A neutral Sc vacancy in orthorhombic MgSc₂In (space group No. 47) (32-atom cell) was studied in DFT-HSE06, where its density of states within about 0.4 eV of the Fermi level equals 0.577 states/eV per atom. CaGe3 (space group I4/mmm) was studied in DFT-r2SCAN (remark: doubtful), where its density of states within about 0.4 eV of the Fermi level equals 0.386 states/eV per atom. Within DFT-HSE06, cubic Hf₄Ru₇Ge₆ (space group No. 229) (remark: doubtful: the average over energy may be far from the value at the Fermi level itself, and can even change the other way) is found to have a density of states within about 0.4 eV of the Fermi level of 0.163 states/eV per atom. A neutral Pt vacancy in rhombohedral Pt₂NiGe₄ (space group No. 166) (28-atom cell) was studied in MS-PBEl, where its density of states within about 0.4 eV of the Fermi level equals 0.378 states/eV per atom. Within DFT-r2SCAN, Zr5Pb3As (space group P63/mcm) is found to have a density of states within about 0.4 eV of the Fermi level of 0.484 states/eV per atom. Within DFT-r2SCAN, Sr3Pd6Bi2Sb (space group P-3m1) is found to have a density of states within about 0.4 eV of the Fermi level of 0.319 states/eV per atom. BaAs3 (space group C2/m) was studied in PBEsol+D3, where its density of states within about 0.4 eV of the Fermi level equals 0.162 states/eV per atom. orthorhombic ordered Al₀.₅In₁.₅Cu (space group No. 42) was studied in DFT (LDA), where its density of states within about 0.4 eV of the Fermi level equals 0.365 states/eV per atom. Within DFT-r2SCAN, W-site Bi in tetragonal NbW₂MoCo₈ (space group No. 115) (1 in 4) is found to have a density of states within about 0.4 eV of the Fermi level of 0.985 states/eV per atom, a spin polarisation near the Fermi level of -37.61 % and a largest spin moment on one atom of 1.897 μB. A neutral P vacancy (6-fold site) in hexagonal YRu₆P₄ (space group No. 187) (33-atom cell) was studied in HSEsol (remark: doubtful: the average over energy may be far from the value at the Fermi level itself, and can even change the other way), where its density of states within about 0.4 eV of the Fermi level equals 0.354 states/eV per atom. Within r2SCAN+SOC, monoclinic Au₈CuSn₂ (space group No. 12) is found to have a density of states within about 0.4 eV of the Fermi level of 0.316 states/eV per atom. Within DFT-PBEsol, N-site As in hexagonal Sc₃GeN₂ (space group No. 194) (1 in 12) is found to have a density of states within about 0.4 eV of the Fermi level of 0.215 states/eV per atom. A neutral W vacancy (next to 8 W) in tetragonal TaW₅Mo₂ (space group No. 139) (32-atom cell) was studied in DFT-HSE06, where its density of states within about 0.4 eV of the Fermi level equals 0.404 states/eV per atom. A neutral Zn vacancy in Ag6ZnGa (space group P4/mmm) (32-atom cell) was studied in r2SCAN+D4, where its density of states within about 0.4 eV of the Fermi level equals 0.283 states/eV per atom. tetragonal La₂Ni₃P₄ (space group No. 115) was studied in HISS, where its density of states within about 0.4 eV of the Fermi level equals 0.256 states/eV per atom. Ge-site Ga (next to 5 Ni and 4 Pt) in tetragonal PtNi₃Ge₂ (space group No. 99) (25% Ga) was studied in LDA (VWN), where its density of states within about 0.4 eV of the Fermi level equals 0.354 states/eV per atom. Within r2SCAN+SOC, hexagonal SrAu₂In (space group No. 194) is found to have a density of states within about 0.4 eV of the Fermi level of 0.437 states/eV per atom. Within DFT-PBEsol, rhombohedral Pd₃Au₂In₂ (space group No. 166) is found to have a density of states within about 0.4 eV of the Fermi level of 0.342 states/eV per atom. Within DFT-PBEsol, Rh-site Pt in tetragonal Ba₂RuRhGe₂ (space group No. 115) (1 in 4) is found to have a density of states within about 0.4 eV of the Fermi level of 0.598 states/eV per atom. Neutral antisite W on the vanadium sublattice in trigonal VW₄CN₄ (space group No. 156) (40-atom cell) was studied in DFT-HSE06 (remark: doubtful: the cells may differ in a second way, such as a distortion that only some of them made, so their differences needn't come from the stated change), where its density of states within about 0.4 eV of the Fermi level equals 0.316 states/eV per atom. Within DFT-r2SCAN, Sc7SnGeTe2 (space group Cm) is found to have a density of states within about 0.4 eV of the Fermi level of 0.934 states/eV per atom and an energy of mixing from Sc7Ge2Te2 and Sc7Sn2Te2 in the Imm2 structure of 2.823 meV/atom. Within DFT-r2SCAN, Cu-site Zn (next to 2 Cu and 10 Pt) in monoclinic Pt₂Cu (space group No. 12) (25% Zn) is found to have a density of states within about 0.4 eV of the Fermi level of 0.730 states/eV per atom. A neutral C interstitial in Ti4Nb3N7 (space group C2/m) (42-atom cell) was studied in DFT-HSE06, where its density of states within about 0.4 eV of the Fermi level equals 0.270 states/eV per atom. tetragonal Ir₂RhCo₄Ni (space group No. 123) was studied in DFT-PBEsol, where its density of states within about 0.4 eV of the Fermi level equals 1.563 states/eV per atom, its spin polarisation near the Fermi level equals -6.15 % and its largest spin moment on one atom equals 0.970 μB. Within vdW-DF-cx, tetragonal ZrTaNbN (space group No. 129) is found to have a density of states within about 0.4 eV of the Fermi level of 0.673 states/eV per atom. Within vdW-DF3-opt1, Ni-site Al in hexagonal YNi₃Cu₂ (space group No. 191) (1 in 18) is found to have a density of states within about 0.4 eV of the Fermi level of 0.704 states/eV per atom. Ta-site Fe (3-fold site) in Ta₄AlC₃ MAX phase (4.17% Fe) was studied in vdW-DF-cx, where its density of states within about 0.4 eV of the Fermi level equals 0.298 states/eV per atom. Within HSE12s, a neutral Se interstitial in rhombohedral Y₈PSe₄S₃ (space group No. 166) (32-atom cell) is found to have a density of states within about 0.4 eV of the Fermi level of 0.312 states/eV per atom. Within DFT-HSE06, a neutral As vacancy in Y8As3Te4Se (space group R-3m) (32-atom cell) is found to have a density of states within about 0.4 eV of the Fermi level of 0.367 states/eV per atom. Within DFT-r2SCAN, a neutral H interstitial in La2Ir4Sn3Ge (space group P-4m2) (30-atom cell) is found to have a density of states within about 0.4 eV of the Fermi level of 0.466 states/eV per atom. Within DFT (LDA), Fe-site Mn (12-fold site) in tetragonal Fe₅GaP (space group No. 123) (1 in 20) is found to have a density of states within about 0.4 eV of the Fermi level of 0.981 states/eV per atom, a spin polarisation near the Fermi level of -55.30 %, a net spin moment of the cell of 40.2 μB and a largest spin moment on one atom of 2.567 μB. A neutral La vacancy (18-fold site) in hexagonal LaPdNi₃B (space group No. 191) (36-atom cell) was studied in DFT-PBEsol, where its density of states within about 0.4 eV of the Fermi level equals 0.398 states/eV per atom.